{"formula": "a-SiO2 slab with a surface OH concentration of 4.1 per nm²", "case": "reaction O-H* + O-GeBr3* → (O)2GeBr2* + HBr (later ligand exchange; following O-H* + GeBr4 → O-GeBr3* + HBr; the grafted Ge is bonded to one O of the surface), calculated in a cell of 1.45 square nanometers", "xc": "HSE06-D3(BJ)//r²SCAN+rVV10", "remark": "one patch of a glass that a learned potential made", "vacuum-aligned lowest empty level of the slab after reaction and purge of any gaseous product [eV]": -2.99}